{"formula": "missing O atom with H added, near the boundary of amorphous Al2O3 on amorphous InGaZnO4", "case": "a-Al2O3 side of interface 2, d = 0.4 Å", "xc": "TASK", "remark": "one site in one model; one charge is only metastable; the passivant doesn't stay bonded at the defect; includes a wider rearrangement of the stack; an unsure charge correction; the same calculation in HSE06 missed its lab check", "thermodynamic charge-state transition energy (+3/+2) measured from the valence band top of amorphous InGaZnO4 [eV]": 3.89}
{"formula": "V_O near the a-SiO2/a-InGaZnO4 interface, model 2", "case": "3.0 Å from interface 2 in a-SiO2, coordinated by 2 Si", "xc": "HSE", "remark": "one site in one model; one charge is only metastable; a nearby site is lower; a lower state of another sort isn't counted; this method missed its lab check", "thermodynamic charge-state transition energy (+2/0) measured from the valence band top of amorphous InGaZnO4 [eV]": 2.78, "(+2/0) charge transition level below the CBM of amorphous InGaZnO4 [eV]": -0.16, "thermodynamic charge-state transition energy (+2/0) measured from the valence band top of amorphous SiO2 [eV]": 3.67, "(+2/0) charge transition level below the CBM of amorphous SiO2 [eV]": 3.80}